DFT results

(0001) face of ruthenium with 25% of its hcp hollows filled by oxygen in a 2×2 superstructure, C atom (bonded to 3 H and C; one of 3 alike) of intact adsorbed tBuOH, at a coverage of 0.99/nm²
functional: r2SCAN+rVV10
C-H bond distance: 1.09 Å
length of the C–C bond: 1.52 Å
height above the topmost non-hydrogen atom of the adsorbate-free surface: 2.7 Å

H-passivated Si(100)-2×1 surface made up of H–Si–Si–H dimers, band of the symmetric N-C stretch of CH3 bonded to N (mixed with the rock of CH3 bonded to N; 2 modes per cell) at the reacting site after the step Si-H* + HfCp(NMe2)3 → Si-Hf(C5H5)(NMe2)2* + HNMe2, computational cell 1.2 nm² in area
functional: r2SCAN+rVV10
remark: the product may have lower forms
average length of the stretching bonds: 1.452 Å
bond-projected interatomic force constant in Cartesian coordinates: 19.6 eV/Å²
assigned motion's contribution to the vibrational band: 55 %

amorphous InGaZnO$_{4}$ (a-InGaZnO$_{4}$), O atom (bonded to 2 Ga and 1 Zn; 3.15 Å from the defect) at interstitial H (charge +1; as a hydroxyl; nearest metals Ga at 2.3 Å, Ga at 2.4 Å, Zn at 2.6 Å, Zn at 2.6 Å and Ga at 2.9 Å)
functional: r²SCAN
remark: such values missed their lab check; a learned potential made the glass
¹⁷O QCC (C_Q): -5.72 MHz
η (EFG): 0.75

hydroxylated α-Al$_{2}$O$_{3}$(0001) with 15.3 bridging OH/nm², reaction O-H* + O-Hf(NEtMe)3* → (O)2Hf(NEtMe)2* + HNEtMe (later ligand exchange; following O-H* + Hf(NEtMe)4 → O-Hf(NEtMe)3* + HNEtMe; the grafted Hf is bonded to one O and two OH of the surface), slab model with a 1.37 nm² lateral cell
functional: HSE06-D3(BJ)//r2SCAN+rVV10
remark: not checked against measurements
energy of reaction to the separated products: 0.71 eV
best-site reaction energy, products separated: 0.12 eV
energy of reaction to the adsorbed products (desorption not included): -0.24 eV
E$_{des}$ (product): 0.95 eV

MgO (space group Fm-3m), Er on Mg's site, with the pure elements as reservoirs
functional: r2SCAN with HSE06 band edges
remark: the guest's 4f shell is frozen; not checked against measurements
defect formation energy E^f for a mid-gap Fermi level: -0.44 eV
ground-state defect charge for E$_{F}$ − E$_{V}$ = E$_{g}$/2: 1 e

transition structure for formation of SiH$_{2}$ClN(CH$_{3}$)$_{2}$ and SiHCl$_{3}$ via gas-phase ligand exchange of SiH$_{3}$N(CH$_{3}$)$_{2}$ with SiCl$_{4}$, singlet-state reaction
functional: ωB97X-D3(BJ)
bond-breaking Si···H distance: 1.73 Å
Mayer bond order of the scissile silicon–hydrogen bond: 0.36
bond-breaking Si···Cl distance: 2.20 Å
Mayer bond order of the scissile silicon–chlorine bond: 0.80
length of the forming Si–Cl bond: 2.37 Å
Mayer's bond order for the nascent silicon-chlorine bond: 0.55

a-SiO$_{2}$ slab with 4.1 surface OH per nm², reaction [C4H10O2Si]H* + Hf(NMe2)4 → [C4H10O2Si]Hf(NMe2)3* + HNMe2 (Hf(NMe2)4 = tetrakis(dimethylamido)hafnium) at a full inhibitor layer of butyltrihydroxysilane (bound by Si(nBu)(OH)3 + H* → SiC4H11O2* + H2O; 2.8 per nm²), surface cell area 1.45 nm², p = 10 Pa
functional: transition-state theory on rev-vdW-DF2//r2SCAN+rVV10
remark: not checked against measurements; an upper limit; one patch of a glass that a learned potential made; the slab has a lower form; with estimated vibrations
Arrhenius activation energy of the gaseous product's desorption step, 250 °C: 0.44 eV
common logarithm of k$_{des}$ in s⁻¹ for the volatile product at 250 °C: 12.5
log10 of the reactive sticking coefficient at 250 °C: 0.0

gaseous RuF(CO), name: carbonylfluororuthenium
functional: ωB97X-D3(BJ)
ruthenium–fluorine distance: 1.943 Å
ruthenium–carbon distance: 1.907 Å
C–Ru–F interatomic angle: 180 degrees